Simulation summary

A vacancy on the Zr sublattice (V_Zr) in Al3Zr (I4/mmm) (tetragonal D0₂₃ phase, Pearson symbol tI16) was studied in r²SCAN (remark: this method missed its lab check on diffusion in compounds), where its defect formation energy (effective), E_f^eff, for the on-stoichiometry crystal at 300 °C equals 1.62 eV.
Within r2SCAN-D4//PBE0-D3(BJ), the gas-phase reaction Hdmap → CH3N(CH3)CH2CHCH2 + H2O (Hdmap: 1-dimethylamino-2-propanol) (remark: the same calculation in ωB97M-V missed its lab check on main-group barriers) is found to have a single-step activation enthalpy at 298 K of 254.7 kJ/mol.
an M-phase (P21/c) Hf0.5Zr0.5O2 (110) film with 16 layers of metal ions and vacuum on both sides (alternating Hf/Zr atomic layers, clean surfaces) was studied in r2SCAN+rVV10 (remark: not checked against measurements), where its d_7,8 (cation layers numbered from the higher-E_vac surface) equals 1.509 Å, its d_8,9 (cation layers numbered from the higher-E_vac surface) equals 2.113 Å, its d_9,10 (cation layers numbered from the higher-E_vac surface) equals 1.509 Å, its d_10,11 (cation layers numbered from the higher-E_vac surface) equals 2.117 Å, its d_11,12 (cation layers numbered from the higher-E_vac surface) equals 1.499 Å and its d_12,13 (cation layers numbered from the higher-E_vac surface) equals 2.143 Å.
Within CCSD(T)//ωB97X-D3(BJ), the gas-phase dissociative electron attachment e⁻ + GeF2(OH)2 → GeF(OH)2 + F⁻ (remark: not checked against measurements) is found to have a 0 K thermochemical limit for the reaction of 2.21 eV.
Within transition-state theory on r2SCAN+rVV10, trimethylaluminium adsorbed on bare W(110) (1.13 nm² cell, gas at 10 Pa) is found to have a log10 of the equilibrium site occupancy (fraction of sites) by the intact molecule at 250 °C, neglecting reactions of 0.0.
A Hf atom (in C5H5Hf; bonded to 5 C, and to 3 O of the surface) of the adsorbed product of the step O-H* + (O)2Hf(C5H5)(NMe2)* → (O)3Hf(C5H5)* + HNMe2 (earlier: HfCp(NMe2)3 binds at O-H and loses NMe2 as HNMe2, then the grafted group loses NMe2 as HNMe2 to another O-H) on hydroxylated m-HfO2(-111) slab with 2.3 singly coordinated and 2.3 bridge-bonded OH groups per nm² of surface (coverage 0.76 × 10¹⁴ cm⁻²) was studied in PBEsol ΔSCF on r2SCAN+rVV10 geometries (remark: its lab check passed, but had no case like this; the product may have lower forms; less sure for a transition metal in a compound), where its hafnium 4f7/2 core-electron binding energy shift (ΔCEBE) from the same level in the substrate equals -0.03 eV.
Within CCSD(T)//ωB97X-D3(BJ), gaseous Si2H6 (name: disilane) (remark: not checked against measurements; the ion is at best metastable) is found to have an electron affinity E(optimized neutral) − E(optimized anion) of -0.59 eV and an anion VDE of 0.58 eV.
Within HISS, a Si dangling bond (backed by two C and one N) near the interface of nitrided SiO2 on 4H-SiC(11-20) (0.6 Å into the 4H-SiC from interface 2, total charge -1, reaction: Si-H → H in one of that atom's back bonds) (remark: one path at one site in one model; the bonds that change differ from those named; the same calculation in HSE06 missed its lab check) is found to have an ETS − EFS of 0.37 eV.